First-principles data

Compound  Symmetry  System  Method  Remark  Result
one Cl atom on free-standing monolayer 1H-MoS2 with O in place of one S of the upper face  -  -  RPBE-D3(0) on r2SCAN+rVV10 geometries  barely checked against measurements  adsorption energy E_ads at the most favourable site (referenced to the free atom, positive means bound) 0.86 eV; deepest-site energy referenced to half the gas-phase Cl2 energy, negative if favorable 0.44 eV; change in adsorption energy from the pristine sheet to the deepest site, negative if more strongly bound 0.00 eV
one B atom on free-standing monolayer 1H-WSe2 with two Se vacancies, one in each face and as close as they can be  -  -  rev-vdW-DF2 on r2SCAN+rVV10 geometries  barely checked against measurements  adsorption energy E_ads at the most favourable site (referenced to the free atom, positive means bound) 5.51 eV; change in adsorption energy from the pristine sheet to the deepest site, negative if more strongly bound -3.41 eV
NiSi  Pnma  As-H pair (As on Si's site and interstitial H), MnP type structure, 96-site supercell, 2.15 Å apart, sharing 2 host neighbours, H beside 3 Ni and 1 Si  DFT (r2SCAN)  not checked against measurements  binding energy E_b (positive values indicate an attractive interaction) -0.113 eV
Ir  Fm-3m  Ru-O complex (substitutional Ru and off-center substitutional O on two Ir sites), supercell size: 108 sites  RPBE on rescaled r2SCAN geometries  the same calculation in r2SCAN missed its lab check on indium's pairs in Cu and Ag; may include binding to the vacancy beside O  maximum binding energy among the configurations examined (attraction positive) 0.217 eV
Cu-Al compound CuAl2  I4/mcm  Mn_Cu-C_i pair, θ phase, 96-atom host supercell  DFT (r2SCAN)  not checked against measurements; the functionals find different magnetic states  maximum binding energy among the configurations examined (attraction positive) 0.430 eV
Mo  Im-3m  Mn_Mo-H_i pair, 108-site supercell, pair separation 2.80 Å, 2 common host neighbors, H coordinated by 4 Mo  RPBE on rescaled r2SCAN geometries  not checked against measurements; the functionals find different magnetic states  binding energy E_b (positive values indicate an attractive interaction) 0.082 eV
Ru  P6_3/mmc  C_i–P_Ru defect pair, supercell: 96 sites, separation: 1.74 Å, shared host neighbors: none, Ru neighbors of C: 4  PBEsol on rescaled r2SCAN geometries  not checked against measurements; the interaction reaches far, so further shells and periodic images may matter  binding energy E_b (positive values indicate an attractive interaction) 0.313 eV
single Sc atom on unsupported 1H-phase TaS2 monolayer with one substitutional O at an upper-face S site  -  -  RPBE on rev-vdW-DF2 geometries  the same calculation in r2SCAN+rVV10 missed its lab check  E_ads at the most favorable site, referenced to the isolated atom, positive for binding 6.17 eV; E_TS − E_free atom for penetration through the sheet -2.38 eV; relative energy of the deepest site (zero: adatom on pristine sheet) -0.51 eV; transition-state energy for passing through the sheet, relative to an adatom on the pristine sheet 3.28 eV
one Si atom on free-standing monolayer h-BN with a four-atom hole (one N and its three neighbours) whose 6 rim atoms are replaced by O  -  -  r2SCAN+rVV10  barely checked against measurements  adsorption energy E_ads at the most favourable site (referenced to the free atom, positive means bound) 0.59 eV; change in adsorption energy from the pristine sheet to the deepest site, negative if more strongly bound 0.16 eV
single Cs atom on free-standing ML 1H-MoSe2 with a pair of nearest-neighbour vacant Se columns  -  -  rev-vdW-DF2 on r2SCAN+rVV10 geometries  the same calculation in r2SCAN+rVV10 missed its lab check  E_ads at the most favorable site, referenced to the isolated atom, positive for binding 2.81 eV; E_TS − E_free atom for penetration through the sheet 0.02 eV; relative energy of the deepest site (zero: adatom on pristine sheet) -1.34 eV; transition-state energy for passing through the sheet, relative to an adatom on the pristine sheet 1.49 eV
Rh  Fm-3m  Ti_Rh-N_i pair, supercell size: 108 sites  PBEsol on rescaled r2SCAN geometries  not checked against measurements; the interaction reaches far, so further shells and periodic images may matter  maximum binding energy among the configurations examined (attraction positive) 0.406 eV
Ni-Al compound NiAl  Pm-3m  defect complex of Mn_Al with off-centre O_Ni, isostructural with CsCl, 108 sites per supercell, pair at 4.52 Å with a nominal site separation of 4.75 Å, coordination shells sharing no host atoms, 4 aluminum and 1 nickel atoms around the oxygen  DFT (r2SCAN)  not checked against measurements; may include binding to the vacancy beside O  binding energy E_b (positive values indicate an attractive interaction) 0.001 eV